First-principles data

Task: estimate the HSE06-D3(BJ)//r2SCAN+rVV10 result for the reaction O-H* + Mo(NtBu)2(NMe2)2 → O-Mo(NtBu)2(NMe2)* + HNMe2 (Mo(NtBu)2(NMe2)2 = bis(tert-butylimido)bis(dimethylamido)molybdenum) at a full inhibitor layer of butylphosphonic acid (bound by BuPO3H2 + OH* → PC4H10O3* + H2O; 3.4 per nm²) on amorphous SiO$_{2}$ with 4.1×10¹⁴ OH/cm² (1.45 nm² cell) (remark: not checked against measurements; from a constrained structure, not a true saddle; one patch of a glass that a learned potential made; the slab has a lower form).
Answer: ΔE‡ relative to the separated reactants 4.31 eV and surface reaction barrier starting from the adsorbed state 5.30 eV